DFT results

crystal; space group; method; remark; energy of formation [eV/atom]
monoclinic HPbOI; #12; optPBE-vdW; -; -1.13
rhombohedral PdPbBr6; #166; r2SCAN; -; -0.69
orthorhombic TaTiRu10; #44; TM; doubtful: it includes the strain energy of another functional's geometry; -0.10
SrRh4P3; P4/mmm; LDA; -; -0.95
orthorhombic RePd2PtO6; #65; PBEsol; -; -0.61
tetragonal FePt2Zn; #123; PBEsol; -; -0.38
monoclinic Y3CuO6; #10; MS-PBEl; -; -2.79
monoclinic Hf2Zr2Co4ZnCd; #5; BEEF-vdW; -; -0.25
SnC7; P-43m; r2SCAN; -; 1.35
cubic CrTaF6; #225; PBEsol; -; -2.62
tetragonal In4GeSb2Te; #121; HSE06; doubtful: it includes the strain energy of another functional's geometry; -0.22
monoclinic Zr6AlGa2N3; #12; SevenNet-0 (machine-learned potential); -; -1.12
hexagonal Ta2GeC; #194; r2SCAN+SOC; -; -0.56
tetragonal Co8Al3C; #89; BEEF-vdW; -; 0.15
cubic Sr4O3; #215; AM05; -; -2.33
tetragonal Cu2CdGeS4; #121; HSE06; -; -0.54